1. Au5Sb [R32], Si substituting for Sb, 1 in 4: PBEsol (remark: doubtful) substitution energy 0.05 eV
2. Sc2Ge2Te5 [P-3m1], I substituting for Te (next to 3 Sc), 1 in 20: rev-vdW-DF2 substitution energy -0.32 eV
3. TiSnSe4 [P-3m1], Al substituting for Ti, under +1% of biaxial strain in the (0001) plane, 1 in 4: SevenNet-l3i5 (machine-learned potential) (remark: doubtful: it includes the strain energy of another functional's geometry) substitution energy 1.44 eV
4. CdZn5O6 [P3m1], S substituting for O (site 4 of 6), 1 in 24: revPBE (remark: doubtful: it includes the strain energy of another functional's geometry) substitution energy 1.71 eV
5. CsEuSi4 [Pmmm], aluminum incorporated on the silicon sublattice (8-fold site), 1 in 16: MACE-MPA-0 (machine-learned potential) substitution energy 0.38 eV
6. CdHgSeTe [R3m], In substituting for Cd, 1 in 7: SCAN (remark: doubtful: it includes the strain energy of another functional's geometry) substitution energy 0.72 eV
7. CsCl-type ruthenium monosilicide [Pm-3m], gallium incorporated on the silicon sublattice, 1 in 16: LDA (remark: doubtful: it includes the strain energy of another functional's geometry) substitution energy 0.40 eV
8. ordered Ge0.4Sn0.6 [C2/m], arsenic incorporated on the germanium sublattice (site 1 of 2), 1 in 12: LDA substitution energy 0.24 eV
9. cubic gallium mononitride, oxygen incorporated on the nitrogen sublattice, 1 in 16: PBE (remark: doubtful) substitution energy -1.06 eV
10. SnSi5 [P-3m1], aluminum incorporated on the silicon sublattice (site 4 of 5), 1 in 30: PBEsol substitution energy 0.39 eV
11. ordered In0.25Ga0.25Al0.5N [P-42m], lead incorporated on the gallium sublattice, 1 in 4: SevenNet-0 (machine-learned potential) substitution energy 3.12 eV
12. ordered In0.5Ga0.5As [P3m1], germanium incorporated on the arsenic sublattice (next to 1 Ga and 3 In), 1 in 18: WC (remark: doubtful: it includes the strain energy of another functional's geometry) substitution energy 1.10 eV
13. Hf2Zr2CN3 [R-3m], tin incorporated on the zirconium sublattice, 1 in 8: PBEsol substitution energy 6.33 eV
14. CaMgF4 [I41md], Au substituting for Ca, 1 in 4: MACE-MPA-0 (machine-learned potential) substitution energy 9.57 eV
15. ordered Ta0.75Nb0.25C [Pm-3m], tungsten incorporated on the niobium sublattice, 1 in 4: PET-MAD-S 1.6 (machine-learned potential) substitution energy 1.79 eV
16. Co3NiSi8 [Cmmm], ruthenium incorporated on the cobalt sublattice (site 2 of 2), 1 in 6: PET-OMat-S (machine-learned potential) substitution energy 0.80 eV
17. RbKTiCl6 [F-43m], antimony incorporated on the titanium sublattice, 1 in 4: WC (remark: doubtful: it includes the strain energy of another functional's geometry) substitution energy 4.96 eV
18. Ga2AlAs3 [P1], germanium incorporated on the aluminum sublattice (site 1 of 2), 1 in 4: PET-OMat-S (machine-learned potential) substitution energy 1.30 eV
19. Sn3SeTe2 [P-3m1], nitrogen incorporated on the selenium sublattice, 1 in 4: LDA (remark: doubtful) substitution energy 1.97 eV
20. GaAl3P2As2 [Pm], Si substituting for Ga, 1 in 4: LDA (remark: doubtful: it includes the strain energy of another functional's geometry) substitution energy 1.27 eV
21. marcasite-type ruthenium ditelluride, bismuth incorporated on the ruthenium sublattice, 1 in 8: PBEsol (remark: doubtful: it includes the strain energy of another functional's geometry) substitution energy 3.26 eV
22. ordered Cd0.5Zn0.5Se0.5Te0.5 [R3m], arsenic incorporated on the selenium sublattice, 1 in 7: MACE-MPA-0 (machine-learned potential) substitution energy 1.28 eV
23. TiMoS3Se [P3m1], Sb substituting for S (site 3 of 3), 1 in 12: PBE+D3(BJ) substitution energy 2.07 eV
24. ordered AlP0.5As0.5 [R3m], tin incorporated on the aluminum sublattice (next to 3 As and 1 P), 1 in 14: LDA (remark: doubtful: it includes the strain energy of another functional's geometry) substitution energy 1.94 eV
25. ordered Hf0.5Zr0.5Se2 [P-3m1], bismuth incorporated on the selenium sublattice (site 1 of 4), 1 in 24: rev-vdW-DF2 substitution energy 2.60 eV
26. Sn2PtS4Se2, antimony incorporated on the selenium sublattice in a sheet, 1 in 6: r2SCAN (remark: doubtful: it includes the strain energy of another functional's geometry) substitution energy 1.43 eV
27. In3Al2GaN6 [Cm], S substituting for N (site 4 of 4), 1 in 24: PET-OMat-S+D3(BJ) (machine-learned potential) substitution energy 0.78 eV
28. ordered AlSb0.5As0.5 [P-4m2], tin incorporated on the arsenic sublattice, 1 in 8: PET-MAD-S 1.6 (machine-learned potential) substitution energy 2.07 eV
29. ordered In0.8Al0.2P [Cm], lead incorporated on the indium sublattice (site 2 of 4), 1 in 12: PBEsol substitution energy 1.57 eV
30. GaBP2 [P3m1], magnesium incorporated on the gallium sublattice, 1 in 9: LDA (remark: doubtful: it includes the strain energy of another functional's geometry) substitution energy 0.76 eV
31. MnNiTi2O6 [R3], V substituting for Ti (site 1 of 2), 1 in 8: PBEsol (remark: not the ground state) substitution energy 1.90 eV
32. CdSiCTe [R3m], In substituting for Cd, 1 in 7: PBEsol substitution energy -0.69 eV